a mean-field microkinetic model on RPBE//rev-vdW-DF2 (worse than guessing on published processes) gives the Mo(N(CH₃)₂)4/CH₃CH(CH₃)OH thermal ALD process for Mo on Mo(110) (doses: 10 Pa for 2 s then 100 Pa for 10 s, with 5 s purges) (remark: this model missed its lab check; the model has no sink for the precursor's carbon, so any that stays limits growth; saturation is unsure, as dense layers rebuild the surface; no growth of Mo, with solid Mo2C favoured; that may be false, as this functional puts deposition too far uphill) a net Mo deposition per ALD cycle at 100 °C of 0.00 atoms/nm², a net Mo deposition per ALD cycle at 200 °C of 0.00 atoms/nm², a net Mo deposition per ALD cycle at 300 °C of 0.00 atoms/nm² and a net Mo deposition per ALD cycle at 400 °C of 0.00 atoms/nm².